Calculated properties

[DFT (PBE)] Ti2Ni3Al (P-3m1): bulk modulus B = 160 GPa
[r2SCAN meta-GGA] NiSiP2 (Immm): crystal density = 4.12 g cm⁻³, energy relative to the most stable decomposition products = 174 meV per atom, cohesive energy = 4.22 eV atom⁻¹, electronic density of states at the Fermi level N(EF) = 0.28 per eV per atom
[r2SCAN+rVV10] CsHoS2 (R-3m): ΔEf = -2.18 eV atom⁻¹
[r2SCAN meta-GGA] Ti2Mn2BeSi (C2/m): ΔEf = -0.40 eV atom⁻¹
[r2SCAN meta-GGA] GdAg6In (Fm-3m): max. atomic moment = 7.18 Bohr magnetons, saturation magnetic polarisation Js = 0.00 T, unsigned degree of spin polarisation at EF = 0.0 %, energetic preference for ferromagnetism over the lowest-lying alternative ordering = -9 meV per magnetic atom
[r2SCAN meta-GGA] Pt2SeBr2 (C2/c): crystal density = 8.21 g cm⁻³, energy relative to the most stable decomposition products = 4 meV per atom, cohesive energy = 3.67 eV atom⁻¹
[r2SCAN meta-GGA] NaBiSnS4 (Pnma): theoretical electronic band gap = 1.18 eV
[r2SCAN meta-GGA] Ba2NiGe3 (P6/mmm): ΔEf = -0.59 eV atom⁻¹
[r2SCAN meta-GGA] GdRhBi (Pnma): crystal density = 11.39 g cm⁻³, energy relative to the most stable decomposition products = 20 meV per atom, cohesive energy = 4.70 eV atom⁻¹, electronic density of states at the Fermi level N(EF) = 0.55 per eV per atom
[r2SCAN+U] MnO (Pm-3n): crystal density = 3.61 g cm⁻³, energy relative to the most stable decomposition products = 101 meV per atom; vs experimental value: MnO (manganosite, Fm-3m): density 5.36 g/cm³ (specific gravity of mineral)
[r2SCAN meta-GGA] ZnBe5N4 (P3m1): magnetization M = 0.00 μ_B/atom
[r2SCAN meta-GGA] Hg2Pd3VSe6 (P-3m1): ΔEf = -0.46 eV atom⁻¹
[DFT (PBE)] CsTl2LuF6 (P21/c): volume = 22.7 A^3/atom
[r2SCAN meta-GGA] CeMn2Si2 (I4/mmm): volume = 17.6 A^3/atom
[DFT (PBE)] Cs4RbPtAu3 (P63/mmc): crystal density = 5.41 g cm⁻³, energy relative to the most stable decomposition products = 50 meV per atom, cohesive energy = 2.22 eV atom⁻¹
[r2SCAN+U] RbMnI3 (P63/mmc): ΔEf = -1.20 eV atom⁻¹
[r2SCAN meta-GGA] Ba2ScIrO6 (Fm-3m): crystal density = 7.47 g cm⁻³, energy relative to the most stable decomposition products = -76 meV per atom, cohesive energy = 5.87 eV atom⁻¹, electronic density of states at the Fermi level N(EF) = 0.28 per eV per atom
[r2SCAN+rVV10] Tl2HgS2 (Ibam), without spin polarization: crystal density = 7.94 g cm⁻³, cohesive energy = 2.57 eV atom⁻¹
[r2SCAN meta-GGA] Cs2MnI4 (P21/m): volume = 49.2 A^3/atom
[r2SCAN meta-GGA] GdBi2O4F (R-3m): max. atomic moment = 6.89 Bohr magnetons, saturation magnetic polarisation Js = 0.00 T, energetic preference for ferromagnetism over the lowest-lying alternative ordering = -1 meV per magnetic atom
[r2SCAN+U] MnVBr4 (P21/c): magnetization M = 0.00 μ_B/atom
[r2SCAN meta-GGA] CuNi4O5 (I4/m): ΔEf = -1.04 eV atom⁻¹
[r2SCAN meta-GGA] purple plague (AuAl2) (Fm-3m): magnetization M = 0.00 μ_B/atom
[r2SCAN meta-GGA] Ag3TaS4 (Pmn21): volume = 23.4 A^3/atom